First-principles data

Formula & Symmetry & Method & Remark & Energy of mixing from NbCoSn and NbCoPb in the F-43m structure [meV/atom] \\
\hline
tetragonal Co2Nb2PbSn & P-4m2, #115 & DFT (PBE) & doubtful: it includes the strain energy of another functional's geometry & 1.372 \\
cubic Co4Nb4Pb3Sn & P-43m, #215 & PW91 & doubtful: it includes the strain energy of another functional's geometry & 0.821 \\